First-principles data

We ran DFT-PBEsol on the (11-20) surface of BaMgAgGa in R3m (4.7 Å film) and found that its workfunction is 3.16 eV.

We ran WC on the (001) surface of In in P4132 (4.0 Å film) and found that its workfunction is 3.97 eV. In experiments on In (phase not stated), the work function is 4.12 eV (polycrystal or average over low-index faces).

We ran DFT-HSE06 on the (101) surface of Ti4VGe3 in I4/mcm (4.4 Å film) and found that its workfunction is 3.87 eV.

We ran DFT (LDA) on the (10-10) facet of Zr₂Pd₄ZnAl in P-3m1 (3.7 Å thick film) and found that its workfunction is 4.30 eV.

We ran DFT-PBEsol on the (10-10) facet of Mn₅Si in P-62m (7.3 Å thick film) (remark: doubtful) and found that its workfunction is 4.12 eV.

We ran DFT-r2SCAN on the (100) facet of PdAuAg₄ in C2/m (12.8 Å thick film) and found that its workfunction is 4.20 eV.

We ran DFT-r2SCAN on the (100) facet of Ir₄Al in I4/m (9.0 Å thick film) and found that its workfunction is 4.84 eV.

We ran DFT-HSE06 on the (110) facet of Ca₃Mg₄Sc in P4/mmm (13.4 Å thick film) and found that its workfunction is 3.25 eV.

When the (001) facet of NbVSi in Pnma (15.7 Å thick film) is calculated with DFT-r2SCAN, the workfunction is 4.17 eV.

We ran MGGAC on the (100) facet of CaMgAg₅ in I-4m2 (7.1 Å thick film) and found that its workfunction is 4.01 eV.

We ran SCAN+rVV10 on the (11-20) facet of ordered Ga₀.₅Al₀.₅As in P-3m1 (5.6 Å thick film) (remark: doubtful: the cell's symmetry or starting geometry may have kept it from a lower structure) and found that its workfunction is 5.34 eV.

When a thin film exposing the (010) face of Rh₃CuZn₂ (t_film ≈ 13 Å, surface ∥ parent {110}_cubic, outermost Cu → Au) is calculated with DFT-r2SCAN, the workfunction is 5.15 eV.

When the (10-10) facet of LaPtPdIn in P6₃mc (8.0 Å thick film) is calculated with DFT-r2SCAN, the workfunction is 3.43 eV.

When the (111) surface of Ni6Zn2C in Fm-3m (12.5 Å film) is calculated with DFT-HSE06, the workfunction is 5.09 eV.

We ran DFT-r2SCAN on the (11-20) surface of LaPdAuAg in R3m (9.2 Å film) and found that its workfunction is 3.84 eV.

When the (001) facet of Ti₅VGa₆ in Immm (11.7 Å thick film) is calculated with DFT-r2SCAN, the workfunction is 4.07 eV.

When the (100) surface of IrBiSe in P21/c (12.7 Å film) is calculated with DFT-PBEsol, the workfunction is 4.37 eV.

We ran DFT-PBEsol on the (11-20) surface of RhPd2In6 in P-3m1 (8.9 Å film) and found that its workfunction is 4.30 eV.

We ran MS1 on the (001) facet of Ta₃Al₂C in P4₁32 (5.3 Å thick film) and found that its workfunction is 3.86 eV.

We ran DFT-r2SCAN on the (0001) facet of Mn₃Ge in P6₃/mmc (8.2 Å thick film) (remark: doubtful) and found that its workfunction is 4.52 eV.

When the (110) facet of V₅Pd₇ in C2/m (10.3 Å thick film) is calculated with DFT-PBEsol, the workfunction is 4.70 eV.

We ran AM05 on a thin film exposing the (100) face of YPdBC (about 9 Å thick, orientation given in the ordered crystal's axes, with copper in place of the outermost palladium) and found that its workfunction is 3.09 eV.

We ran DFT-r2SCAN on the (10-10) facet of Ta₂PtAl₃ in P6₃/mmc (4.5 Å thick film) and found that its workfunction is 4.35 eV.

We ran DFT-PBEsol on the (001) facet of Sc₂ZrN₃ in Immm (14.3 Å thick film) and found that its workfunction is 2.37 eV.

We ran rev-vdW-DF2 on a sheet of NbW2S3Te3 in Cm (1 layer) (remark: doubtful) and found that its workfunction is 4.98 eV.

When the (001) facet of Ti₈Zn in I4/mmm (7.8 Å thick film) is calculated with DFT-r2SCAN, the workfunction is 3.71 eV.

We ran DFT-PBEsol on the (11-20) facet of AuCrTe₂ in R-3m (5.9 Å thick film) and found that its workfunction is 4.90 eV.

When the (010) facet of Y₃RhNi in P2₁/m (3.9 Å thick film) is calculated with HISS, the workfunction is 2.79 eV.

We ran DFT-r2SCAN on the (0001) surface of IrCo in R-3m (8.3 Å film) and found that its workfunction is 5.40 eV.

We ran rev-vdW-DF2 on the (100) facet of LaIr₂GaGe in P4/nmm (12.6 Å thick film) and found that its workfunction is 3.98 eV.

We ran DFT-HSE06 on the (100) surface of YNi2Zn4 in I4/mmm (9.5 Å film) and found that its workfunction is 3.93 eV.

When the (110) facet of Co₂Pt₃Cu in P4/mmm (7.6 Å thick film) is calculated with EV93, the workfunction is 4.40 eV.